| compound | space group | case | theory | remark | result |
|---|---|---|---|---|---|
| tetragonal yttrium niobium vanadium selenide (Y2NbVSe8) | No. 82 | - | DFT-r2SCAN | doubtful: the cell and its end members may not have kept one structure | alloy formation enthalpy from the I41/a parent compounds YVSe4 and YNbSe4 2.704 meV atom⁻¹ |
| rhombohedral Al8C3N4 | No. 166 | Cl_N (site 2 of 2), on 1 of 12 sublattice sites | HSE12s | - | mean density of states in a window of roughly ±0.4 eV centred on EF 0.081 states/eV per atom |
| monoclinic cesium zinc arsenide (CsZnAs) | No. 12 | (010) slab, 4.2 Å thick | r²SCAN+SOC | - | ionization energy 3.1 eV |
| InGa4P5 | R3m | (11-20) surface, 7.8 Å film | DFT-PBEsol | - | ionization energy 5.3 eV |
| ZnO2 | Pa-3 | (110) surface, 3.4 Å film | DFT-HSE06 | - | average nearest-neighbor distance 1.637 Å; film thickness (nucleus to nucleus) 3.149 Å; minimum atomic pair distance r_min 1.464 Å |
| tetragonal intermetallic Hf2FeCu | No. 123 | - | DFT-r2SCAN | - | E_f -0.1 eV atom⁻¹ |
| Zr5In | Cmmm | (100) surface, 6.6 Å film | DFT-r2SCAN | - | surface formation energy 1.6 J/m2 |
| cubic intermetallic VIr3 | No. 221 | Na_V, on 1 of 8 sublattice sites | DFT-HSE06 | - | substitution energy 3.7 eV |
| trigonal Ti3GaCN | No. 164 | V_Ti^0 (next to 3 N), 48 atoms per supercell, pure elements as reference | MS0 | doubtful: it includes the strain energy of another functional's geometry | defect formation enthalpy ΔHf 3.0 eV |
| InGa5TeSe5 | - | neutral Se vacancy (site 1 of 5) in a sheet, 36-atom cell | r²SCAN+rVV10 | doubtful | ionization energy 5.6 eV |
| Mo2IrCo | P4/mmm | - | PET-OMat-S (machine-learned potential) | - | Hill shear modulus 136.2 GPa; polycrystalline Young's modulus (Hill) 350.5 GPa; second-order elastic constant C11 521.8 GPa; second-order elastic constant C12 101.4 GPa; second-order elastic constant C13 200.1 GPa; second-order elastic constant C33 418.6 GPa |
| hexagonal potassium lithium sulfide (KLiS) | No. 194 | Bi_S, on 1 of 8 sublattice sites | PET-OMat-S+D3(BJ) (machine-learned potential) | - | substitution energy 4.2 eV |
| monoclinic lanthanum yttrium scandium oxide (La2YScO6) | No. 14 | (010) slab, 8.9 Å thick | DFT-HSE06 | - | calculated band gap Eg 4.5 eV |
| tetragonal intermetallic TiAgCuAl9 | No. 99 | Ga_Al (next to 8 Al, 2 Cu and 2 Ti), on 1 of 36 sublattice sites | DFT-r2SCAN | - | substitution energy 0.1 eV |
| PtCu3 | Pm-3m | Si substituting for Pt, 1 in 8 | PET-OMat-S (machine-learned potential) | - | substitution energy 0.3 eV |
| Ca2Pd6As3 | P-62m | (10-10) surface, 18.9 Å film | HSEsol | - | calculated band gap Eg 0.0 eV |